Simulation summary

PBEsol predicts that a 6-atom Rh cluster on Pt(111) (unreacted with the surface) (remark: the same calculation in r2SCAN+rVV10 missed its lab check; the program warned about an electronic state; its magnetic state differs between methods) has an energy of the heaped or upright form less the flat-lying form of 0.96 eV. PBEsol gives a 3-atom Fe cluster on graphene (unreacted with the surface) (remark: the same calculation in r2SCAN+rVV10 missed its lab check) an energy of the heaped or upright form less the flat-lying form of -0.12 eV.